Compound & Space group & Theory & Result \\
\hline
Pt3TeS8 & R-3m & r2SCAN+rVV10 & layer exfoliation energy 18.7 meV/Å²; energy cost per atom of exfoliating a layer 69 meV/atom; exfoliation energy E_exf referenced to a more stable stacking sequence 20.4 meV/Å² \\
KSn2Br6 & C2/m & r2SCAN+rVV10 & layer exfoliation energy 18.0 meV/Å²; energy cost per atom of exfoliating a layer 73 meV/atom; N(EF) of the monolayer 0.12 per eV per atom; monolayer WF 5.60 eV; monolayer thickness between outermost atomic centers 6.22 Å \\
CoTaSe4 & Pmn2_1 & r2SCAN+rVV10 & layer exfoliation energy 22.1 meV/Å²; energy cost per atom of exfoliating a layer 75 meV/atom; N(EF) of the monolayer 0.17 per eV per atom; monolayer band overlap 0.15 eV; monolayer WF 5.23 eV \\
Cd3ZnCl8 & R-3m & r2SCAN+rVV10 & layer exfoliation energy 12.2 meV/Å²; energy cost per atom of exfoliating a layer 50 meV/atom; ionisation energy I of the free-standing layer 8.28 eV; monolayer electron affinity 3.53 eV; monolayer thickness between outermost atomic centers 2.94 Å \\